Ga₇AlAs₈ (F-43m, #216), Ir_Al, an ordered alloy
functional: r2SCAN with HSE06 band edges
remark: spin-orbit coupling matters here, and is left out; less sure for a partly filled d or f shell; a lower state may be missing
(0/+1) thermodynamic transition level above the valence band edge: 0.68 eV
donor ionization energy (0/+1): 0.80 eV
acceptor ionization energy (−1/0): 0.98 eV
(−1/0) thermodynamic transition level below the conduction band edge: 0.51 eV